Q: What does DFT (LDA) give for strontium magnesium selenide (Sr₂MgSe₃) (space group P-3m1, trigonal)?
A: The effective mass of electrons is 0.38 m0.

Q: What does DFT-r2SCAN give for barium zinc oxide (Ba₂ZnO₃) (space group Pnma, orthorhombic)?
A: The effective mass of electrons is 0.36 m0.

Q: What does DFT-HSE06 give for Cs₂K₃NaH₄Cl₂ (space group C2, monoclinic)?
A: The effective mass of electrons is 0.59 m0.

Task: estimate the r²SCAN+rVV10 result for lithium indium zirconium selenide (LiInZrSe₃) (space group P2₁/m, monoclinic).
Answer: effective mass of electrons 0.89 m0

Q: What does DFT-PBEsol give for magnesium zinc selenide (MgZnSe₂) (space group R3m, rhombohedral)?
A: The effective mass of electrons is 0.12 m0.

Q: What does PBEsol+D3(BJ)-ATM give for K4TeSe (space group P4/mmm)?
A: The effective mass of electrons is 0.31 m0.

Task: estimate the TASK result for AlGaB₂Sb₃As (space group Pm, monoclinic).
Answer: effective mass of electrons 0.11 m0

Q: What does HISS give for Cu₂FeSiS₄ (space group I-42m, tetragonal) (remark: not the ground state)?
A: The effective mass of electrons is 1.16 m0.

Q: What does DFT-PBEsol give for Sr₂MgBN₃ (space group P4/mmm, tetragonal)?
A: The effective mass of electrons is 0.19 m0.

Task: estimate the r²SCAN-L result for barium radium fluoride (Ba₃RaF₈) (space group Pm-3m, cubic).
Answer: effective mass of electrons 0.51 m0

Task: estimate the DFT-HSE06 result for Na₄Sn₂Se₃STe₂ (space group P1, triclinic).
Answer: effective mass of electrons 0.39 m0

Q: What does TASK give for RbMgSb (space group P4/nmm)?
A: The effective mass of electrons is 0.32 m0.

Task: estimate the DFT-r2SCAN result for KMgN₃O₆ (space group R3, rhombohedral).
Answer: effective mass of electrons 3.77 m0

Task: estimate the TM result for hafnium germanate (space group C2/m, monoclinic).
Answer: effective mass of electrons 0.45 m0

Task: estimate the rVV10 result for LaY₂F₃At₆ (space group Cm, monoclinic) (remark: doubtful).
Answer: effective mass of electrons 0.82 m0

Q: What does HSEsol give for Cd₃HgS₂Te₂ (space group P3m1, trigonal)?
A: The effective mass of electrons is 0.09 m0.

Q: What does MS-B86bl give for calcium magnesium sulfide (CaMg₂S₃) (space group Immm, orthorhombic) (remark: doubtful)?
A: The effective mass of electrons is 0.47 m0.

Q: What does DFT-r2SCAN give for Ca2AuN (space group R3m)?
A: The effective mass of electrons is 0.18 m0.

Task: estimate the HLE17 result for potassium barium bismuth oxide (KBa₂BiO₅) (space group Immm, orthorhombic).
Answer: effective mass of electrons 1.19 m0

Task: estimate the vdW-DF-cx result for Y₂TeH₄ (space group R-3m, rhombohedral) (remark: doubtful).
Answer: effective mass of electrons 0.59 m0

Q: What does DFT-r2SCAN give for lithium vanadium selenide (Li₃VSe₄) (space group P-43m, cubic)?
A: The effective mass of electrons is 2.12 m0.

Q: What does DFT-r2SCAN give for InAl4N5 (space group R-3m)?
A: The effective mass of electrons is 0.54 m0.

Q: What does DFT (LDA) give for AlB₂N₂P (space group I-4m2, tetragonal)?
A: The effective mass of electrons is 0.34 m0.

Task: estimate the AM05 result for RbKCd₂Cl₄Br₂ (space group I4/mmm, tetragonal).
Answer: effective mass of electrons 0.21 m0

Q: What does DFT-PBEsol give for BaSr₃Mg₂SbAs₃ (space group Cm, monoclinic)?
A: The effective mass of electrons is 0.16 m0.

Task: estimate the PBEsol+D3(BJ) result for Ga₅P₄Sb (space group I-4m2, tetragonal).
Answer: effective mass of electrons 0.19 m0